First-principles data

1. tetragonal RbTl₂TaSe₄ [I4̄2m]: r2SCAN+rVV10 electric field gradient Vzz at Rb -4.67 ×10²¹ V/m², ηQ(Rb) 0.00, Rb quadrupolar coupling magnitude 15.1 MHz, Rb NQR frequency ν_NQR (highest line) 7.53 MHz, electric field gradient Vzz at Tl -13.6 ×10²¹ V/m², ηQ(Tl) 0.18
2. orthorhombic Sc₆PdZn₅ [Cmmm]: r²SCAN orbital-resolved DOS at EF for Sc 3d (eV⁻¹ per Sc atom) 0.98, orbital-resolved DOS at EF for Pd 4d (eV⁻¹ per Pd atom) 0.13, orbital-resolved DOS at EF for Zn 3d (eV⁻¹ per Zn atom) 0.017
3. orthorhombic HfNi₆Al₆ [Immm]: r²SCAN enthalpy of formation -0.6 eV/atom
4. triclinic SrSe₂O₅ [P1̄]: r²SCAN n-type DOS effective mass 5.4 m_e, effective DOS Nc (T = 300 K) 3.2e+20 cm^-3, ΔE to next CB 0.02 eV, effective mass of holes 7.0 m_e, density-of-states mass md* for holes 6.0 m_e, VB effective density of states at room temperature 3.7e+20 cm^-3
5. orthorhombic CaCo₅Ge₃ [Cmcm]: r²SCAN Co–Ge nearest-neighbor distance 2.27 Å, shortest Co–Co bond length 2.36 Å, Ca–Ge nearest-neighbor distance 3.03 Å
6. tetragonal HoOCl [P4/nmm]: r²SCAN average partial charge on holmium by Bader partitioning 2.18 e, average partial charge on oxygen by Bader partitioning -1.38 e, average partial charge on chlorine by Bader partitioning -0.79 e
7. triclinic La₅Co₃ [P1̄]: r²SCAN average Bader volume of La 27.8 Å^3, average Bader volume of Co 24.5 Å^3
8. C16H18O8Zn [C2]: r2SCAN+rVV10 electric field gradient Vzz at Zn 6.82 ×10²¹ V/m², ηQ(Zn) 0.10, Zn quadrupolar coupling magnitude 20.1 MHz, Zn NQR frequency ν_NQR (highest line) 6.03 MHz
9. LaIrSb [P-62m]: r²SCAN DOS at EF 0.69 per eV per atom
10. Na5CoO2Se [P4/mmm]: r²SCAN Néel temperature TN 11 K, magnetic transition temperature from mean-field theory (MFT) 29 K, Curie–Weiss temperature -37 K, magnon band width 7.5 meV, speed of the fastest magnons 3.7 km s⁻¹
11. tetragonal TiZn₂Si [P4/mmm]: r²SCAN Zn quadrupolar coupling magnitude 12.6 MHz, Zn NQR frequency ν_NQR (highest line) 3.39 MHz, electric field gradient Vzz at Si 4.75 ×10²¹ V/m², ηQ(Si) 0.00
12. tetragonal TaV₂Ga₂ [P4/mbm]: r²SCAN R(450 nm) 51 %, R(550 nm) 51 %, R(633 nm) 53 %, R(650 nm) 53 %
13. hexagonal Cs₆PbS₄ [P6₃mc]: r2SCAN+rVV10 energy above the convex hull 0.0 meV per atom, E_coh per atom 3.04 eV/atom, density 4.35 g/cm³, SOC-corrected formation energy -1.198 eV/atom
14. hexagonal ScHf₅Zr₃ [P6₃/mcm]: r²SCAN imaginary part of the interband dielectric function at 3 eV 19, imaginary part of the interband dielectric function at 5 eV 7.3
15. Tl3Er2YSe6 [C2/m]: r2SCAN+rVV10 shifted to the HSE06 gap (remark: 4f levels left out) computed onset energy in excess of the band gap Eg 1.29 eV, direct absorption onset at α = 10 μm⁻¹ 3.42 eV, coefficient of direct absorption for 589 nm light 0.00 per μm, ideal PCE at 0.5 μm absorber thickness (direct transitions only) 3.0 %
16. tetragonal Sc₂MgAl [P4/mmm]: r²SCAN Sc–Al nearest-neighbor distance 3.01 Å, Sc–Mg nearest-neighbor distance 3.01 Å